At the r2SCAN+rVV10 level, triclinic C20H14S2 in #2 shows an average partial charge on carbon by Bader partitioning of -0.06 e, an average partial charge on hydrogen by Bader partitioning of 0.06 e and an average partial charge on sulfur by Bader partitioning of 0.17 e.
According to r2SCAN, orthorhombic Cu2Ge in #62 has an average partial charge on copper by Bader partitioning of 0.04 e and an average partial charge on germanium by Bader partitioning of -0.09 e.